When SrAsH [P21/m] is calculated with PBEsol+D3 (remark: without LO-TO splitting), the highest-frequency Γ mode without LO–TO splitting is 1825 cm-1.
We ran PET-MAD-S 1.6 (machine-learned potential) on tetragonal LuScZnIn [I4/mmm] (under biaxial strain of -1.5% in the (110) plane) (remark: without LO-TO splitting) and found that its highest-frequency Γ mode without LO–TO splitting is 198 cm-1.
We ran SG4 on tetragonal MgTiCuIn [P4mm] (remark: without LO-TO splitting) and found that its highest-frequency Γ mode without LO–TO splitting is 242 cm-1.
When Mg2C [Fm-3m] (+1.5% biaxial strain in the (001) plane) is calculated with SevenNet-0+D3(BJ) (machine-learned potential) (remark: without LO-TO splitting), the highest-frequency Γ mode without LO–TO splitting is 498 cm-1.
We ran DFT-r2SCAN on tetragonal Cd$_{2}$HfZn$_{3}$ [P4/mmm] (using the Mg$_{2}$HfZn$_{3}$ cell parameters) (remark: without LO-TO splitting) and found that its highest-frequency Γ mode without LO–TO splitting is 172 cm-1.
When orthorhombic Rb$_{3}$K$_{3}$Hg$_{3}$Te$_{2}$Se [Imm2] is calculated with DFT-r2SCAN (remark: without LO-TO splitting), the highest-frequency Γ mode without LO–TO splitting is 112 cm-1.
We ran DFT-HSE06 on tetragonal Au$_{2}$AgIn$_{2}$Sn [P$\bar{4}$m2] (remark: without LO-TO splitting) and found that its highest-frequency Γ mode without LO–TO splitting is 146 cm-1.
When tetragonal InPd$_{5}$As [P4/mmm] is calculated with DFT-r2SCAN (remark: without LO-TO splitting), the highest-frequency Γ mode without LO–TO splitting is 232 cm-1.